Task: estimate the r²SCAN shifted to the HSE06 gap result for orthorhombic AgRhF7 (Pnma).
Answer: refractive index for 589 nm light polarised parallel to the a-axis 3.38, b-axis refractive index at 589 nm 2.37 and index of refraction along c at a wavelength of 589 nm 2.81